* cubic Ca3PBr3 (Pm-3m), substitutional copper impurity at the calcium site, 16.7% Cu doping: r2SCAN mean distance from the doped site to its 6 nearest neighbours 2.904 Å, change in volume per atom -1.423 %
* cubic Ba2GaSn6 (Fm-3m), substitutional silicon impurity at the gallium site, on 1 of 4 sublattice sites: r2SCAN (remark: doubtful: the k-mesh, or the interpolation on it, may be too coarse) mean distance from the doped site to its 6 nearest neighbours 2.951 Å, change in volume per atom -0.893 %
* Zr3V2C5 (C2/m), Ge substituting for C (next to 3 V and 3 Zr), 1 in 15: r2SCAN (remark: doubtful: the result may have an error that comes from the set-up or the analysis) mean distance from the doped site to its 6 nearest neighbours 2.488 Å
* rhombohedral HfTi3Cr3N7 (R3m), substitutional lead impurity at the titanium site (site 1 of 3), 16.7% Pb doping: PBEsol mean distance from the doped site to its 6 nearest neighbours 2.880 Å, change in volume per atom 9.325 %
* gamma-Mg2SiO4, substitutional tellurium impurity at the magnesium site, on 1 of 8 sublattice sites: HSE06 mean distance from the doped site to its 6 nearest neighbours 2.407 Å, change in volume per atom 13.75 %
* tavorite FeSO4F (C2/c), substitutional cadmium impurity at the iron site, on 1 of 4 sublattice sites: r2SCAN (remark: not the ground state) mean distance from the doped site to its 6 nearest neighbours 2.230 Å, change in volume per atom 5.911 %
* LaBiAl2O6 (R3), Ti substituting for Bi, 1 in 4: r2SCAN (remark: doubtful: the run may have ended in a false, metastable or unconverged electronic or spin state) mean distance from the doped site to its 6 nearest neighbours 2.173 Å
* trigonal Zr3Ti2NbN6 (P3m1), substitutional antimony impurity at the niobium site, on 1 of 4 sublattice sites: r2SCAN (remark: doubtful: the cells may differ in a second way, such as a distortion that only some of them made, so their differences needn't come from the stated change) mean distance from the doped site to its 6 nearest neighbours 2.242 Å
* monoclinic KNbO3 (Pm), substitutional arsenic impurity at the niobium site, on 1 of 8 sublattice sites: PBEsol mean distance from the doped site to its 6 nearest neighbours 1.922 Å, change in volume per atom -2.458 %
* epsilon-TaN (P-62m), substitutional iridium impurity at the tantalum site (6-fold site), on 1 of 18 sublattice sites: r2SCAN (remark: doubtful: a label or description may not fit the structure that was computed) mean distance from the doped site to its 6 nearest neighbours 2.277 Å
* Sn3Ge4Te7 (Cm), Pb substituting for Sn (site 3 of 3), 1 in 12: PBEsol mean distance from the doped site to its 6 nearest neighbours 3.180 Å
* Bi-I, niobium substitutional, on 1 of 32 sublattice sites: r2SCAN mean distance from the doped site to its 6 nearest neighbours 3.000 Å, change in volume per atom -3.956 %
* MgSn4Se5 (C2/m), Ge substituting for Sn (site 2 of 2), 1 in 12: r2SCAN (remark: doubtful: a reported test of magnetic order or of stability may not show what is said of it) mean distance from the doped site to its 6 nearest neighbours 2.992 Å
* monoclinic Cs2Tl3Br5 (C2/m), substitutional zinc impurity at the thallium site (6-fold site), on 1 of 9 sublattice sites: r2SCAN mean distance from the doped site to its 6 nearest neighbours 3.007 Å, change in volume per atom -1.607 %
* Sn4AsSeS2 (P2/m), Br substituting for S (site 1 of 2), 1 in 8: r2SCAN mean distance from the doped site to its 6 nearest neighbours 3.085 Å
* monoclinic ordered PbSe0.5Te0.5 (Pm), substitutional arsenic impurity at the tellurium site (site 3 of 3), on 1 of 6 sublattice sites: r2SCAN (remark: doubtful: the cells may differ in a second way, such as a distortion that only some of them made, so their differences needn't come from the stated change) mean distance from the doped site to its 6 nearest neighbours 3.011 Å, change in volume per atom -3.532 %
* cubic SnF3 (Fm-3m), substitutional aluminum impurity at the tin site (site 2 of 2), on 1 of 8 sublattice sites: PBEsol mean distance from the doped site to its 6 nearest neighbours 1.861 Å, change in volume per atom -21.19 %
* Ni2SiO4 (Fd-3m), P substituting for Ni, 1 in 8: r2SCAN (remark: doubtful: a label or description may not fit the structure that was computed) mean distance from the doped site to its 6 nearest neighbours 2.190 Å
* orthorhombic PbSn2HgTe4 (Pmmm), substitutional antimony impurity at the tin site, on 1 of 8 sublattice sites: r2SCAN (remark: doubtful: the cells may differ in a second way, such as a distortion that only some of them made, so their differences needn't come from the stated change) mean distance from the doped site to its 6 nearest neighbours 3.165 Å
* tetragonal K2UO4 (I4/mmm), substitutional vanadium impurity at the uranium site, on 1 of 5 sublattice sites: PBEsol (remark: doubtful: a label or description may not fit the structure that was computed) mean distance from the doped site to its 6 nearest neighbours 2.158 Å
* rhombohedral ZrTi6N7 (R-3m), substitutional fluorine impurity at the nitrogen site (site 1 of 4), 14.3% F doping: PBEsol mean distance from the doped site to its 6 nearest neighbours 2.516 Å, change in volume per atom 12.59 %
* rhombohedral MnBi2GeS6 (R3), substitutional antimony impurity at the bismuth site (site 1 of 2), on 1 of 6 sublattice sites: r2SCAN (remark: not the ground state) mean distance from the doped site to its 6 nearest neighbours 2.765 Å
* orthorhombic CsPbCl3 (Pnma), Al substituting for Pb, 25% Al: PBEsol mean distance from the doped site to its 6 nearest neighbours 2.429 Å, change in volume per atom -6.941 %
* hexagonal ZnIn2S4 (P-3m1), substitutional mercury impurity at the indium site (6-fold site), on 1 of 12 sublattice sites: r²SCAN+D3(BJ) mean distance from the doped site to its 6 nearest neighbours 2.844 Å, change in volume per atom -1.199 %
* beta-NiC2O4, substitutional platinum impurity at the nickel site, on 1 of 4 sublattice sites: r2SCAN (remark: not the ground state; doubtful: a label or description may not fit the structure that was computed) mean distance from the doped site to its 6 nearest neighbours 2.253 Å
* Ba2RuIrGa6 (Fm-3m), Au substituting for Ru, 1 in 4: r2SCAN mean distance from the doped site to its 6 nearest neighbours 2.572 Å, change in volume per atom -0.305 %
* monoclinic TiGaF5 (C2/c), substitutional lanthanum impurity at the titanium site, on 1 of 4 sublattice sites: PBEsol mean distance from the doped site to its 6 nearest neighbours 2.343 Å, change in volume per atom 0.609 %
* orthorhombic Ag3PSe4 (Pmn21), substitutional germanium impurity at the silver site (site 2 of 2), on 1 of 12 sublattice sites: r2SCAN mean distance from the doped site to its 6 nearest neighbours 2.923 Å, change in volume per atom 0.795 %
* rhombohedral ScInS2 (R-3m), substitutional cadmium impurity at the indium site, on 1 of 7 sublattice sites: r2SCAN (remark: doubtful: the cell's symmetry or starting geometry may have kept it from a lower structure) mean distance from the doped site to its 6 nearest neighbours 3.090 Å
* CaIrO3-type MgSiO3, substitutional bismuth impurity at the silicon site, 25% Bi doping: r2SCAN mean distance from the doped site to its 6 nearest neighbours 2.366 Å, change in volume per atom 28.40 %
* tausonite (SrTiO3), substitutional cobalt impurity at the titanium site, on 1 of 8 sublattice sites: r2SCAN (remark: doubtful: the cell's symmetry or starting geometry may have kept it from a lower structure) mean distance from the doped site to its 6 nearest neighbours 1.950 Å
* rhombohedral Ni4ZnO8 (R-3m), substitutional iridium impurity at the nickel site (site 1 of 2), on 1 of 8 sublattice sites: r2SCAN (remark: not the ground state; doubtful: the cells may differ in a second way, such as a distortion that only some of them made, so their differences needn't come from the stated change) mean distance from the doped site to its 6 nearest neighbours 1.980 Å, change in volume per atom 2.819 %